Calculated properties

Compound & Space group & Case & Theory & Remark & Result \\
\hline
SnPtS4 & P-3m1 & - & PBE0 & - & calculated bandgap energy 1.96 eV \\
orthorhombic PtCo2Si6 & Immm, #71 & -2.25% biaxial strain in the (100) plane & DFT (LDA) & - & average volume per atom 13.1 Å³ per atom \\
orthorhombic SnTiS4 & Imma, #74 & -1% uniaxial strain along [001] & DFT (LDA) & - & strain energy 0.307 meV per atom; uniaxial tensile stress (negative in compression) -0.485 GPa \\
orthorhombic In3PAsBi & Imm2, #44 & - & DFT (PBEsol) & - & calculated bandgap energy 0.00 eV \\
hexagonal MoTaP2Cl2 & P-6m2, #187 & at 4 GPa & PBE+D3(BJ) & - & average volume per atom 16.4 Å³ per atom \\
HfZrVN3 & Imm2 & -2% biaxial strain in the (001) plane & DFT (PBEsol) & - & length of lattice vector a 3.054 angstrom; b 4.344 angstrom; unit cell dimension c 9.466 angstrom; crystal density 9.591 g/cc; average nearest-neighbor distance 2.152 angstrom; d_min(N–first shell) 2.136 angstrom \\
orthorhombic TiHfSr2O6 & Amm2, #38 & - & DFT (LDA) & doubtful: it includes the strain energy of another functional's geometry & heat of formation -3.61 eV per atom \\
fluorite-type platinum dialuminide & - & - & DFT (PBE) & - & elastic tensor component C44 44.88 GPa \\